Benchmark for WCl2 (Cmce)

Density: calculated: r2SCAN 5.25 g/cm³ | experiment: 5.436 g/cm³ (298 K); 5.44 g/cm³
Formation energy: calculated: r2SCAN -0.93 eV/atom | experiment: -257.3 kJ/mol, or -0.8889 eV/atom (formation enthalpy, 298 K); -61 kcal/mol, or -0.882 eV/atom (formation enthalpy, 298 K); -60 kcal/mol, or -0.867 eV/atom (formation enthalpy, 298 K); -255 kJ/mol, or -0.881 eV/atom (formation enthalpy, 298 K)